Computed values

compound & case & functional & ground-state QTAIM charge of N [e] & atoms-in-molecules (AIM) charge on N with the core vacancy present and its charge counted [e] & screening electrons gained by the adsorbate with the core hole (Bader count, which overstates charge transfer) \\
\hline
hydroxylated monoclinic HfO2(-111), with 2.3 terminal OH, 2.3 bridging OH and 2.3 H2O per nm² & N atom (bonded to 2 H and C, and to Hf of the surface; donating an H bond to O) of intact adsorbed aniline, coverage 0.76 per nm² & r2SCAN on r2SCAN+rVV10 geometries & -1.32 & -1.31 & 0.16 \\